formula; space group; case; theory; remark; result
ordered Cd0.5Hg0.5S; P4/nmm, #129; 4/4 superlattice; CHGNet 0.3.0 (machine-learned potential); doubtful: it relaxed to a cell whose proportions differ from the given one's by over 8%; cell volume per atom 22 Å3/atom
MnSeTe; -; sheet, two layers, turned 180°, Se over Se; hybrid DFT (HSE06); -; net magnetization 1.0 Bohr magnetons per atom
RhCo4; I4/m, #87; -; SOGGA; -; net magnetization 1.5 Bohr magnetons per atom
FeCoPt2Ni2; P-6m2, #187; 1/1 superlattice; DFT (PBEsol); -; "ρ_calc 13.96 g/cc; mean nearest-neighbour distance 2.423 Å; unit cell dimension a 4.057 Å; c 5.192 Å; average distance between Co and its 11 nearest neighbours 2.570 Å; average distance between Fe and its 11 nearest neighbours 2.573 Å"
Hf4ZrTiN2; Cmmm; 2 + 2 superlattice; DFT-LDA; -; cell volume per atom 16 Å3/atom
Mn2Fe4SiGe; P4/mmm; 1 + 1 superlattice; AM05; -; "density of states within about 0.4 eV of the Fermi energy 0.913 states/eV per atom; near-EF spin polarization -21.05 %; largest single-site spin moment (m_max) 2.345 μ_B"
MgY3C; Pm-3m, #221; -; r²SCAN+D3(BJ)-ATM; -; density of states within about 0.4 eV of the Fermi energy 0.909 states/eV per atom
TiTaRe2Mo2; Imm2, #44; 1/1 superlattice; PET-OMAD-S (machine-learned potential); -; "shear modulus (VRH average) 64.64 GPa; Young's modulus E in the Hill approximation 178.1 GPa; Γ-point frequency of the computational cell's topmost phonon branch 339.1 cm-1; ν_VRH 0.378; longitudinal acoustic velocity (polycrystalline average) 4.931 km/s; transverse wave speed cT in a polycrystalline solid 2.186 km/s"